Computed values

compound; space group; theory; result; measured
AlIrO3; Pc; r2SCAN; enthalpy of formation -1.98 eV/atom; -
Fe5Si3; I4_1/amd; r2SCAN; enthalpy of formation -0.20 eV/atom; Fe5Si3 (P63/mcm): formation enthalpy = -245 kJ/mol (298 K)
MgHf3Mo; P213; r2SCAN; magnetization M 0.00 μ_B/atom; -
Ir2O3; Pn-3m; r2SCAN; magnetization M 0.00 μ_B/atom; -
La2Cu2O5; P2/c; r²SCAN+U; magnetization M 0.00 μ_B/atom; -
CuTiSbS4; C2/m; r²SCAN+rVV10; magnetization M 0.00 μ_B/atom; -
FeScO3; Pnma; r2SCAN; "maximum altermagnetic splitting ΔE_max 0.11 eV; average altermagnetic spin splitting 0.024 eV; altermagnetic (AM) stabilisation energy ΔE = min(E_non-AM) − min(E_AM) 26.4 meV per magnetic atom"; -
V6CSb2Te2(10-11); R-3m; PBEsol; WF 3.89 eV; -
TbFeSi; Pnma; r2SCAN; cell volume per atom 18.0 Å^3/atom; -
cubic BaCl2; Fm-3m; diffusion Monte Carlo on cohesion (with LDA's fixed nodes); cohesive energy E_coh from diffusion quantum Monte Carlo 4.54 eV/atom; BaCl2 (Pnma): cohesive energy = 4.42 eV per atom (heats of formation)
LaPtNbO6; P2_1/c; HSE06; calculated electronic band gap 3.07 eV; -
Al2Ge3N4; P2_1; r2SCAN; cell volume per atom 13.3 Å^3/atom; -